DFT results

Q: What does rigid-ion Morse (force field) give for BaSrTiSnO6 in I-4 (remark: doubtful)?
A: The θD from elastic constants is 537.4 K.

Q: What does DFT-PBE give for zinc-blende AlAs?
A: The mean electronic dielectric constant ε∞ is 9.560, the directionally averaged long-wavelength refractive index is 3.092 and the birefringence (ne − no) is 0.000.
Measurements on it find an electronic permittivity of 8.2 (zinc-blende) and a refractive index of 3.1 (zincblende, 300 K).

Task: estimate the DFT (LDA) result for the dhcp Co(0001) surface in P63/mmc (6.0 Å thick).
Answer: magnetic moment 1.6 μB/atom

Task: estimate the DFT (LDA) result for a two-dimensional crystal of TiSSe in P-3m1 (3-layer stack) (remark: doubtful: the reference from which the result counts may be unsound).
Answer: VBM depth below vacuum 6.1 eV

Q: What does HSE06@PBE give for the (010) surface of Ga2AlAs3 in Imm2 (6.0 Å film)?
A: The electron affinity (EA) is 4.8 eV.

Q: What does AM05 give for AlGa7As4Sb4 in Pm?
A: The V/N is 26 Å3/atom.

Q: What does PBE0 give for ScInN2 in P-4m2?
A: The calculated VBM–CBM gap is 2.9 eV.

Q: What does PET-OMat-S+D3(BJ) (machine-learned potential) give for HfTi2VO8 in Cm?
A: The V/N is 13 Å3/atom.